Computed values

According to hybrid DFT (HSE06), MgCN₂ (space group R3̄m, #166) (uniaxially strained by +2% along [0001]) has a theoretical E_gap of 4.85 eV. According to hybrid DFT (HSE06), antifluorite Mg₂Si (+3% biaxial strain parallel to (110), zero out-of-plane strain) has a theoretical E_gap of 0.46 eV. As measured, unstrained Mg2Si (Fm-3m) has a band gap of 0.78 eV (0 K).